Simulation summary

## amorphous SiO$_{2}$ with 4.1 OH per 100 Å² of surface, reaction O-H* + Hf(MeCp)2Me(OMe) → O-Hf(MeCp)2Me* + MeOH (Hf(MeCp)2Me(OMe) = methoxo(methyl)bis(methylcyclopentadienyl)hafnium), lateral cell area: 1.45 nm²
optB88-vdW//r2SCAN+rVV10 results
remark: r2SCAN+rVV10 missed its lab check on barriers; one patch of a glass that a learned potential made; the reference surface relaxed to a lower form; the slab has a lower form
activation barrier (from the adsorbed state): 0.68 eV
transition-state energy (relative to the separated reactants): -1.17 eV

## (2×1) Si(100) with one fluorine atom chemisorbed on each atom of the surface dimers, etch step F2(g) → F (on a further Si and a further Si) + F (on the site's neighbour Si), with the surface's Si-Si parted (the first reaction of F2 near the Si-Si dimer bond of (*O)2(*SiF)SiF; O inserted in two of its back bonds), periodic slab with a lateral area of 1.18 nm²
rev-vdW-DF2//r2SCAN+rVV10 results
remark: r2SCAN+rVV10 missed its lab check on barriers; another bond may react more easily
activation barrier (from the adsorbed state): 0.02 eV
transition-state energy (relative to the separated reactants): -0.08 eV
reverse barrier: 6.25 eV
overall barrier (largest rise from any state to a later one): 0.02 eV